Computed values

At the transition-state theory on r2SCAN+rVV10 level, tricarbonyl(trimethylenemethane)ruthenium adsorbed on a full inhibitor layer of phenol (bound by phenol + OH* → C6H5O* + H2O; 4.1 per nm²), less one molecule per cell, on amorphous SiO2 surface bearing 4.1 OH groups per nm² (lateral cell area: 1.45 nm²) (remark: not checked against measurements; one patch of a glass that a learned potential made; the slab has a lower form; with estimated vibrations) shows an Arrhenius activation energy of molecular desorption at 250 °C of 0.52 eV, a log10 of the pre-exponential for desorption of the adsorbed molecule without reaction, in s⁻¹, at 250 °C of 17.6, a log10 k_des (k_des in s⁻¹) for desorption of the intact molecule at 150 °C of 11.4 and a log10 k_des (k_des in s⁻¹) for desorption of the intact molecule at 250 °C of 12.6.
At the optB88-vdW//r2SCAN+rVV10 level, the reaction InMe3 → InMe2* + Me* (InMe3 = trimethylindium) at a full inhibitor layer of butanethiol (bound by BuSH → C4H9S* + ½ H2; 5.6 per nm²), less one molecule per cell, on bare TiN(100) (1.78 nm² cell) (remark: not checked against measurements; from a constrained structure, not a true saddle; the inhibitors move aside, over an unknown barrier; the reference layer relaxed to a lower form; the top may be a constrained point on the way into the layer) shows a transition-state energy relative to the separated reactants of 0.48 eV and a TS energy on the inhibited surface relative to that on the uninhibited surface, each at its best site of 1.15 eV.
At the transition-state theory on r2SCAN+rVV10 level, tetrakis(tert-butoxo)hafnium adsorbed on chlorinated monoclinic HfO2(-111), with 2.3 terminal Cl and 6.9 bridging Cl per nm² (1.31 nm² cell) (remark: not checked against measurements; includes the strain of a crowded layer) shows an Arrhenius activation energy of molecular desorption at 250 °C of 0.87 eV, a log10 of the pre-exponential for desorption of the adsorbed molecule without reaction, in s⁻¹, at 250 °C of 19.2, a log10 k_des (k_des in s⁻¹) for desorption of the intact molecule at 150 °C of 8.8, a log10 k_des (k_des in s⁻¹) for desorption of the intact molecule at 250 °C of 10.8, a log10 k_des (k_des in s⁻¹) for desorption of the intact molecule at 350 °C of 12.2 and a log10 k_des (k_des in s⁻¹) for desorption of the intact molecule at 450 °C of 13.1.
At the RPBE//r2SCAN+rVV10 level, the reaction Ru(tmm)(CO)3 → Ru(tmm)(CO)2* + CO* (Ru(tmm)(CO)3 = tricarbonyl(trimethylenemethane)ruthenium) on Ru(0001) precovered with one monolayer of H in threefold fcc hollows (lateral cell area: 1.01 nm²) (remark: r2SCAN+rVV10 missed its lab check on barriers) shows an activation barrier relative to the adsorbed state of 2.03 eV and a transition-state energy relative to the separated reactants of 2.32 eV.